Calculated properties

r²SCAN-D4//ωB97X-D3(BJ) gives the gas-phase dissociative ionization e⁻ + W(CO)4(NCMe) → W(CO)4 + MeCN⁺ + 2 e⁻ (NCMe: acetonitrile) (remark: not checked against measurements) a thermochemical threshold at 0 K of 13.38 eV. B2GP-PLYP-D3(BJ)//ωB97X-D3(BJ) predicts that the gas-phase ion-pair formation e⁻ + IrCp(C2Me2) → IrCp⁻ + MeC≡CMe⁺ + e⁻ (C2Me2: 2-butyne) (remark: not checked against measurements) has a thermochemical threshold at 0 K of 12.85 eV. r²SCAN-D4//ωB97X-D3(BJ) predicts that the gas-phase dissociative ionization e⁻ + Sb(OMe) → Sb + OCH3⁺ (rearranged) + 2 e⁻ (remark: not checked against measurements) has a thermochemical threshold at 0 K of 9.83 eV. r²SCAN-D4//ωB97X-D3(BJ) gives the gas-phase dissociative electron attachment e⁻ + GaMe(NH2)2 → Ga(NH2)2 + CH3⁻ (remark: not checked against measurements) a thermochemical threshold at 0 K of 3.21 eV. PBE0-D3(BJ)//ωB97X-D3(BJ) predicts that the gas-phase dissociative electron attachment e⁻ + SnCp(OH) → Sn(OH) + Cp⁻ (remark: not checked against measurements) has a thermochemical threshold at 0 K of 0.93 eV. r²SCAN-D4//ωB97X-D3(BJ) gives dissociative electron attachment to gas-phase AsH(NH2) yielding H⁻ and As(NH2) (remark: not checked against measurements; a ground state's spin is unsure) a thermochemical threshold at 0 K of 2.21 eV. B2GP-PLYP-D3(BJ)//ωB97X-D3(BJ) gives the gas-phase dissociative ionization e⁻ + SF4 → SF3 + F⁺ + 2 e⁻ (remark: not checked against measurements) a thermochemical threshold at 0 K of 21.27 eV. ωB97M-V//ωB97X-D3(BJ) predicts that the gas-phase dissociative electron attachment e⁻ + In(allyl)3 → In(allyl)2⁻ + allyl (remark: not checked against measurements) has a thermochemical threshold at 0 K of 0.06 eV.